Computed values

At the r2SCAN level, Nb_{Ti} (q = 0) (site 1 of 4) in NbTi4HfN6 in P4mm, #99 (48 atoms/cell) shows a density of states within about 0.4 eV of the Fermi level of 0.397 states/eV per atom. According to r2SCAN, V5InB2 in Immm has a formation energy of -0.24 eV per atom. According to PBEsol, Al2In3N2P3(11-20) surface in R3m, #160 (thickness t = 3.8 Å) has an electron affinity of 3.83 eV. At the RPA@r2SCAN level, VNbB2 in I4_1md, #109 shows an energy of mixing from VB and NbB in the I41/amd structure of 45.53 meV/atom. At the MS1 level, trigonal K2SiH6(11-20) surface (thickness t = 10.6 Å) shows an electron affinity of 1.91 eV. According to rVV10, B_{S} in Bi2Cu2LaS2O4 in C2/m, #12 (1 out of 8) (remark: doubtful: it relaxed to a cell whose proportions differ from the given one's by over 8%) has a density of states within about 0.4 eV of the Fermi level of 0.249 states/eV per atom. At the r2SCAN level, C substituting for N (5-fold site) in Mg3N2 in P63/mmc (1 in 28) shows a substitution energy of 4.57 eV. At the r2SCAN level, Ni_{Cr} in WCrN2 in Cm, #8 (1 out of 8) shows a density of states within about 0.4 eV of the Fermi level of 0.320 states/eV per atom, a spin polarisation near the Fermi level of -5.93 %, a net spin moment of the cell of 3.393 μB and a largest spin moment on one atom of 2.936 μB.